DFT results

Q: What does SCAN+rVV10 give for a (001)-oriented Ta₃Mo surface (space group Pmma, No. 51) (slab thickness = 9.2 Å)?
A: The density of states within about 0.2 eV of the Fermi level is 1.008 states/eV per atom.

Task: estimate the r2SCAN result for HfTa2MoC4 (space group C2/m).
Answer: density of states within about 0.2 eV of the Fermi level 0.370 states/eV per atom

Task: estimate the PBEsol result for the (110) surface of IrNiO4 (space group I41md) (4.4 Å film).
Answer: density of states within about 0.2 eV of the Fermi level 0.565 states/eV per atom and spin polarisation near the Fermi level -10.16 %

Q: What does PBEsol give for a (101)-oriented Mg₄Pd₅Bi surface (space group P4/mmm, No. 123) (slab thickness = 9.5 Å)?
A: The density of states within about 0.2 eV of the Fermi level is 0.455 states/eV per atom.

Task: estimate the r2SCAN result for a (001)-oriented TiNbGe surface (space group I4/mmm, No. 139) (slab thickness = 14.2 Å).
Answer: density of states within about 0.2 eV of the Fermi level 0.725 states/eV per atom

Q: What does PBEsol give for a (001)-oriented Rh₄Co surface (space group C2/m, No. 12) (slab thickness = 11.2 Å)?
A: The density of states within about 0.2 eV of the Fermi level is 1.621 states/eV per atom, the spin polarisation near the Fermi level is -8.91 % and the largest spin moment on one atom is 1.565 μB.

Task: estimate the LDA result for PtAu3 (space group R-3m).
Answer: density of states within about 0.2 eV of the Fermi level 0.376 states/eV per atom and mean Fermi velocity 8.971 10⁵ m/s

Q: What does r2SCAN give for a (001)-oriented IrCo₂ surface (space group C2/m, No. 12) (slab thickness = 11.6 Å)?
A: The density of states within about 0.2 eV of the Fermi level is 0.929 states/eV per atom, the spin polarisation near the Fermi level is -51.81 % and the largest spin moment on one atom is 2.035 μB.

Task: estimate the PBEsol result for a (001)-oriented Ti₆CN₂ surface (space group P4₂/mnm, No. 136) (slab thickness = 9.1 Å).
Answer: density of states within about 0.2 eV of the Fermi level 0.883 states/eV per atom

Task: estimate the PBEsol result for a (001)-oriented CaPtGa₂ surface (space group Cmcm, No. 63) (slab thickness = 13.8 Å) (remark: doubtful).
Answer: density of states within about 0.2 eV of the Fermi level 0.468 states/eV per atom

Q: What does PBEsol give for the (001) surface of NbNi4P2 (space group P42/mnm) (8.8 Å film)?
A: The density of states within about 0.2 eV of the Fermi level is 0.787 states/eV per atom.

Task: estimate the LDA result for a (110)-oriented Sr₄Mg₃Ag surface (space group P4/mmm, No. 123) (slab thickness = 8.6 Å).
Answer: density of states within about 0.2 eV of the Fermi level 0.848 states/eV per atom

Q: What does vdW-DF-C09 give for a (110)-oriented Y₂ZnAl surface (space group Fm3̄m, No. 225) (slab thickness = 5.0 Å)?
A: The density of states within about 0.2 eV of the Fermi level is 1.105 states/eV per atom.

Q: What does rev-vdW-DF2 give for a (110)-cut slab of PdSn (approximately 10 Å thick, with Ge on the outermost Sn sites)?
A: The density of states within about 0.2 eV of the Fermi level is 0.370 states/eV per atom.

Task: estimate the r2SCAN result for Ti2IrSi2 (space group C2/m).
Answer: density of states within about 0.2 eV of the Fermi level 0.625 states/eV per atom

Q: What does HSEsol give for a (100)-oriented BaMg₂AgSi surface (space group I4mm, No. 107) (slab thickness = 6.8 Å)?
A: The density of states within about 0.2 eV of the Fermi level is 0.516 states/eV per atom.

Task: estimate the r2SCAN+rVV10 result for a (101̄0)-oriented MnNiSe₂ surface (space group P3̄m1, No. 164) (slab thickness = 6.3 Å).
Answer: density of states within about 0.2 eV of the Fermi level 0.556 states/eV per atom, spin polarisation near the Fermi level 23.07 % and largest spin moment on one atom 4.376 μB

Task: estimate the TM result for a (001)-cut slab of WMoIrAg (thickness: approx. 10 Å, indexing: ordered cell, substitution: Ru for outermost Mo).
Answer: density of states within about 0.2 eV of the Fermi level 1.143 states/eV per atom

Q: What does HSE06 give for a (110)-oriented MgAgSn surface (space group F4̄3m, No. 216) (slab thickness = 9.1 Å)?
A: The density of states within about 0.2 eV of the Fermi level is 0.497 states/eV per atom.

Q: What does LDA give for CaPdGa₂Ge (space group I4mm, No. 107)?
A: The density of states within about 0.2 eV of the Fermi level is 0.318 states/eV per atom.

Q: What does HSE06 give for a (101̄0)-oriented Ag₃Sn surface (space group P6₃/mmc, No. 194) (slab thickness = 10.3 Å) (remark: doubtful)?
A: The density of states within about 0.2 eV of the Fermi level is 0.348 states/eV per atom.

Task: estimate the SG4 result for the (001) surface of Nb10Mo (space group C2/m) (18.5 Å film).
Answer: density of states within about 0.2 eV of the Fermi level 1.308 states/eV per atom

Q: What does r2SCAN give for a (010)-oriented Sc₃Cu surface (space group Immm, No. 71) (slab thickness = 7.1 Å)?
A: The density of states within about 0.2 eV of the Fermi level is 1.681 states/eV per atom.

Q: What does r2SCAN give for a (100)-oriented Pd₅Cu₂Sb surface (space group I4/mmm, No. 139) (slab thickness = 10.1 Å)?
A: The density of states within about 0.2 eV of the Fermi level is 0.414 states/eV per atom.

Q: What does PBEsol give for a (001)-oriented NaCrF₆ surface (space group Fm3̄m, No. 225) (slab thickness = 12.2 Å)?
A: The density of states within about 0.2 eV of the Fermi level is 0.966 states/eV per atom, the spin polarisation near the Fermi level is 100 % and the largest spin moment on one atom is 0.927 μB.

Q: What does r2SCAN+SOC give for BaMg2AgZn (space group I4mm)?
A: The density of states within about 0.2 eV of the Fermi level is 0.671 states/eV per atom.

Task: estimate the HSE12s result for a (110)-oriented V₅Mo₄Rh surface (space group P4/mmm, No. 123) (slab thickness = 8.6 Å).
Answer: density of states within about 0.2 eV of the Fermi level 0.659 states/eV per atom

Task: estimate the PBEsol result for a (110)-oriented Zr₂TiCu surface (space group P4/mmm, No. 123) (slab thickness = 8.7 Å).
Answer: density of states within about 0.2 eV of the Fermi level 1.353 states/eV per atom

Task: estimate the MS1 result for a (101̄1)-cut slab of Ta₇Cr₆ (thickness: approx. 8 Å).
Answer: density of states within about 0.2 eV of the Fermi level 1.074 states/eV per atom

Task: estimate the r2SCAN+SOC result for a (110)-oriented TiAuZn₂ surface (space group F4̄3m, No. 216) (slab thickness = 6.6 Å).
Answer: density of states within about 0.2 eV of the Fermi level 0.700 states/eV per atom

Q: What does HSE06 give for a (110)-oriented Ti₂Nb₂CN₃ surface (space group P4/mmm, No. 123) (slab thickness = 10.8 Å)?
A: The density of states within about 0.2 eV of the Fermi level is 0.312 states/eV per atom.

Task: estimate the PBEsol result for a (010)-oriented CrRh₅ surface (space group Cmmm, No. 65) (slab thickness = 16.8 Å).
Answer: density of states within about 0.2 eV of the Fermi level 1.116 states/eV per atom, spin polarisation near the Fermi level 18.90 % and largest spin moment on one atom 1.265 μB